Calculated properties

La2Au3As3 (P63/mcm)
functional: r2SCAN+rVV10
formation energy per atom: -0.82 eV atom⁻¹

LaAg (#62)
functional: r²SCAN
formation energy per atom: -0.27 eV atom⁻¹

La₄PtTe₂S (#10)
functional: r2SCAN+rVV10
formation energy per atom: -1.82 eV atom⁻¹

Y₅RuCu₄ (#123)
functional: r²SCAN
formation energy per atom: -0.26 eV atom⁻¹

Ba₃Sr₆Ag (#11)
functional: r²SCAN
formation energy per atom: 0.00 eV atom⁻¹

Eu₃Po(SO₄)₄ (#6)
functional: r²SCAN
formation energy per atom: -2.01 eV atom⁻¹

Mg₂MoRh₅B₂ (#127)
functional: r²SCAN
formation energy per atom: -0.47 eV atom⁻¹

Ta5Nb4Rh (P4/mmm)
functional: r²SCAN
formation energy per atom: -0.11 eV atom⁻¹

In2HfI2Br4 (C2/m)
functional: r2SCAN+rVV10
formation energy per atom: -1.09 eV atom⁻¹

Heusler Fe₂CrGa
functional: r²SCAN
formation energy per atom: 0.08 eV atom⁻¹

YScIn (#194)
functional: r²SCAN
formation energy per atom: -0.48 eV atom⁻¹

K₂Pt(NO₂)₃Cl₃ (#11)
functional: r²SCAN
formation energy per atom: -0.89 eV atom⁻¹